DFT results

formula; symmetry; case; functional; result
Nb₂FeCo₃O₉; No. 147; -; HSE06; "theoretical minimum direct band gap 2.12 eV; theoretical band gap with SOC 1.78 eV"
HfCaN₂; No. 141; (1 0 0) slab; r2SCAN; VBM depth below vacuum 3.30 eV
CdAg₂GeS₄; No. 31; (1 1 0) slab; r2SCAN+rVV10; E_surf 0.41 J/m^2
Bi₂Si₂O₇; No. 12; (2 0 1̄) slab; PBEsol; E_surf 0.69 J/m^2
La3Ge5; P-62c; -; r2SCAN, from the Fermi surface; ⟨ħω_p⟩ 2.49 eV
alpha-PbO2-type germanium(IV) oxide; -; gap: HSE06; the Bethe-Salpeter equation (on r2SCAN's bands); "E_b^BSE (lowest singlet exciton) 0.192 eV; energy of the first bright exciton relative to the lowest singlet exciton 0.000 meV; energy of the first non-dark singlet exciton relative to the lowest singlet 0.000 meV"
AgGaSi3H2Br2Cl; P-1; -; HSE06; "N_v*K* for holes (HSE06) 3.9; HSE06 hole effective mass along the lightest direction 0.23 m_e; minimum vertical separation between the two highest valence bands near the VBM (HSE06) 0.04 eV; assured hole Fermi surface complexity factor (HSE06) 3.9; assured hole density-of-states effective mass (HSE06) 1.16 m_e"
Rb2Ca8Si3As2; R-3m; -; r2SCAN; average volume per atom 32.7 Å³/atom
Os₃Mg₂Si; No. 194; (101̄2) slab, slab: large; RPBE; "N adsorption energy (RPBE) -0.97 eV; O adsorption energy (RPBE) -0.86 eV; RPBE adsorption energy difference E_ads(N) − E_ads(O) -0.11 eV"
MnMoNbZr₃Ge₃; No. 19; -; r2SCAN; "max. atomic moment 3.45 Bohr magnetons; μ_0M 0.00 T; magnitude of the spin polarization at the Fermi level 0.00 %; FM stabilisation energy against the most favourable competing order -24 meV per magnetic atom"
GaRuO4; P21/c; -; r2SCAN+rVV10; net spin moment 0.00 μB per atom
Mn₈Mg₄Ba₅K₂As₁₂; No. 139; -; HSE06; theoretical electronic band gap 1.03 eV
Cu2Ti5O11; P-1; -; r2SCAN; bulk modulus 72 GPa
MgNi2O4; Imma; -; r2SCAN+U; average volume per atom 9.9 Å³/atom
NiIrSb2; P-3m1; -; optB86b-vdW; average volume per atom 18.6 Å³/atom
PtNi₂; No. 141; -; r2SCAN; average volume per atom 12.3 Å³/atom